First-principles data

crystal, symmetry, functional, result
Ti4VPd3, No. 123, r²SCAN+SOC, volume 15.3 Å³ per atom
B6As5N, P31m, PBEsol, hole mass (harmonic mean over directions) 0.342 m_e; shear modulus (Hill average) 143.7 GPa; Young's modulus (Hill average) 332.6 GPa; highest zone-centre vibration of the computed cell 819.3 cm⁻¹; energy of mixing from BN and BAs in the P63mc structure 201.8 meV/atom; Poisson's ratio (Hill average) 0.158